{"compound": "Ta8MnMo", "space_group": "P-1", "method": "r2SCAN", "average bond length from Mn to its 8 closest atoms [Å]": 2.714}